crystal	symmetry	case	theory	computed E_gap [eV]
zinc-blende germanium carbide	-	+2% biaxial strain in (001), no Poisson relaxation	revPBE+D3(BJ)	1.63
ordered Hf₀.₇₅Zr₀.₂₅O₂	Amm2	-	HSE06@PBE	6.39